Crystal; Symmetry; Functional; Remark; Mixing energy relative to SnSiO4 and SnGeO4 in the P2 structure [meV per atom]
Ge2 O12 Si1 Sn3; P2; PBE; doubtful: the cell and its end members may not have kept one structure; 3.330